amorphous InGaZnO4, Zn atom (bonded to 4 O; 3.62 Å from the defect) at interstitial H (charge -1; as a hydroxyl; nearest metals Zn at 2.5 Å, Ga at 2.6 Å, Ga at 2.6 Å, Zn at 2.7 Å and In at 3.0 Å); LAK on r2SCAN geometries (remark: such values missed their lab check; a learned potential made the glass; it may ionize in a larger cell; metals trap two of the electrons, and in HSE06 such forms are almost never as stable as charge +1; includes a lasting rearrangement of the glass; the sign means little, as η is near 1); ⁶⁷Zn NQCC (C_Q) 21.9 MHz
a-InZnO (In:Zn = 1:3), Zn atom (bonded to 4 O; 3.19 Å from the defect) at an O vacancy (charge +2; the missing O was bonded to 1 In and 3 Zn; nearest metals Zn at 1.7 Å, In at 2.0 Å, Zn at 2.6 Å, Zn at 3.1 Å and Zn at 3.2 Å); LAK on r2SCAN geometries (remark: such values missed their lab check; a learned potential made the glass); ⁶⁷Zn NQCC (C_Q) 22.6 MHz
a-InGaZnO (In:Ga:Zn = 3:2:1), Zn atom (bonded to 5 O at 1.89 to 2.42 Å), defect-free, melt-quenched sample 1; HSE06 on r2SCAN geometries (remark: such values missed their lab check; a learned potential made the glass); ⁶⁷Zn NQCC (C_Q) -25.6 MHz
a-InGaZnO (In:Ga:Zn = 1:4:1), Zn atom (bonded to 4 O; to 5 O without the defect; 3.23 Å from the defect) at an O vacancy holding one H (charge -1; as H on metal; the missing O was bonded to 3 Ga; nearest metals Ga at 1.8 Å, Ga at 2.0 Å, Ga at 2.3 Å, In at 2.8 Å and Ga at 2.9 Å); LAK on r2SCAN geometries (remark: such values missed their lab check; a learned potential made the glass; metals trap two of the electrons, and in HSE06 such forms are almost never as stable as charge +1; includes a lasting rearrangement of the glass); ⁶⁷Zn NQCC (C_Q) 18.3 MHz
a-InGaZnO (In:Ga:Zn = 1:1:4), Zn atom (bonded to 4 O and 1 H; to 4 O without the defect; 1.87 Å from the defect) at interstitial H (charge -1; as H on metal; nearest metals Zn at 1.6 Å, Zn at 1.9 Å, Zn at 2.6 Å, Zn at 2.8 Å and Zn at 2.9 Å); r²SCAN (remark: such values missed their lab check; a learned potential made the glass; usually not the lowest form at this charge; includes a lasting rearrangement of the glass); ⁶⁷Zn NQCC (C_Q) 18.2 MHz; η_Q 0.70
a-InGaZnO (In:Ga:Zn = 2:1:3), Zn atom (bonded to 4 O; to 3 O without the defect; 3.04 Å from the defect) at an O vacancy (charge 0; the missing O was bonded to 2 In, 1 Ga and 1 Zn; nearest metals In at 1.9 Å, In at 2.2 Å, Ga at 2.4 Å, Zn at 3.0 Å and Zn at 3.4 Å); LAK on r2SCAN geometries (remark: such values missed their lab check; a learned potential made the glass; includes a lasting rearrangement of the glass); ⁶⁷Zn NQCC (C_Q) -28.3 MHz
a-InGaZnO (In:Ga:Zn = 1:3:6), Zn atom (bonded to 4 O; 3.10 Å from the defect) at interstitial H (charge -1; as a hydroxyl; nearest metals Zn at 2.5 Å, Zn at 2.6 Å, In at 2.7 Å, Ga at 3.0 Å and Zn at 3.0 Å); r²SCAN (remark: such values missed their lab check; a learned potential made the glass; it may ionize in a larger cell; metals trap two of the electrons, and in HSE06 such forms are almost never as stable as charge +1; includes a lasting rearrangement of the glass); ⁶⁷Zn NQCC (C_Q) -17.5 MHz; η_Q 0.31
a-GaZnO (Ga:Zn = 1:1), Zn atom (bonded to 4 O at 1.95 to 2.08 Å) (the lower in coupling of 2 such), defect-free, melt-quenched sample 2; r2SCAN with semicore states (remark: such values missed their lab check; a learned potential made the glass; the sign means little, as η is near 1); ⁶⁷Zn NQCC (C_Q) -22.7 MHz